Computed values

DFT (r2SCAN) predicts that HfZrZn2Al in Amm2 has an absorption of a small sphere in water (400 to 700 nm) of 15 μm²/μm³ and an absorption of a small sphere in water (700 to 1350 nm) of 5.3 μm²/μm³.
DFT (r2SCAN) gives Ba2Zn4SnGe3 in P-4m2 an absorption of a small sphere in water (400 to 700 nm) of 11 μm²/μm³ and an absorption of a small sphere in water (700 to 1350 nm) of 6.7 μm²/μm³.
DFT (r2SCAN) predicts that tetragonal Ni9RuGa2 in P4/mmm has an absorption of a small sphere in water (400 to 700 nm) of 14 μm²/μm³ and an absorption of a small sphere in water (700 to 1350 nm) of 3.0 μm²/μm³.
r2SCAN+rVV10 predicts that monoclinic ordered Y3SiTe1.5Se0.5 in C2/m has an absorption of a small sphere in water (400 to 700 nm) of 15 μm²/μm³ and an absorption of a small sphere in water (700 to 1350 nm) of 8.8 μm²/μm³.
DFT (r2SCAN) predicts that Nb2Mo2C3 in C2/m has an absorption of a small sphere in water (400 to 700 nm) of 11 μm²/μm³ and an absorption of a small sphere in water (700 to 1350 nm) of 3.9 μm²/μm³.
DFT (r2SCAN) predicts that tetragonal CaPt5As in P4/mmm has an absorption of a small sphere in water (400 to 700 nm) of 12 μm²/μm³ and an absorption of a small sphere in water (700 to 1350 nm) of 3.5 μm²/μm³.
DFT (r2SCAN) predicts that PrPt in Pnma has an absorption of a small sphere in water (400 to 700 nm) of 14 μm²/μm³ and an absorption of a small sphere in water (700 to 1350 nm) of 7.9 μm²/μm³.
r2SCAN+rVV10 gives Ba2AgSb2 in C2/m an absorption of a small sphere in water (400 to 700 nm) of 13 μm²/μm³ and an absorption of a small sphere in water (700 to 1350 nm) of 2.1 μm²/μm³.
DFT (r2SCAN) gives hexagonal ZrMnSn in P63/mmc an absorption of a small sphere in water (400 to 700 nm) of 14 μm²/μm³ and an absorption of a small sphere in water (700 to 1350 nm) of 5.6 μm²/μm³.
DFT (r2SCAN) gives α-PbO2 in Pbcn an absorption of a small sphere in water (400 to 700 nm) of 7.8 μm²/μm³ and an absorption of a small sphere in water (700 to 1350 nm) of 3.3 μm²/μm³.
DFT (r2SCAN) gives tetragonal CrNiRh2 in I4/mmm an absorption of a small sphere in water (400 to 700 nm) of 11 μm²/μm³ and an absorption of a small sphere in water (700 to 1350 nm) of 2.6 μm²/μm³.
DFT (r2SCAN) gives tetragonal LaCu2ZnGa in I-4m2 an absorption of a small sphere in water (400 to 700 nm) of 24 μm²/μm³ and an absorption of a small sphere in water (700 to 1350 nm) of 4.1 μm²/μm³.
DFT (r2SCAN) predicts that hexagonal HfNb2AlC2 in P63/mmc has an absorption of a small sphere in water (400 to 700 nm) of 11 μm²/μm³ and an absorption of a small sphere in water (700 to 1350 nm) of 4.7 μm²/μm³.
DFT (r2SCAN) gives tetragonal Pd9Au2In in P4/mmm an absorption of a small sphere in water (400 to 700 nm) of 20 μm²/μm³ and an absorption of a small sphere in water (700 to 1350 nm) of 3.9 μm²/μm³.
DFT (r2SCAN) gives orthorhombic LaAgAs2 in Fmm2 an absorption of a small sphere in water (400 to 700 nm) of 9.7 μm²/μm³ and an absorption of a small sphere in water (700 to 1350 nm) of 4.7 μm²/μm³.
DFT (r2SCAN) predicts that NbRhPt4 in C2/m has an absorption of a small sphere in water (400 to 700 nm) of 9.1 μm²/μm³ and an absorption of a small sphere in water (700 to 1350 nm) of 3.4 μm²/μm³.